A 2D form of SrH$_{2}$S$_{2}$ (#164) (2-layer stack) was studied in HSE06+D3, where its separation of the outermost nuclei along the surface normal equals 11.38 Å and its mean interlayer spacing ⟨d⟩ equals 5.984 Å.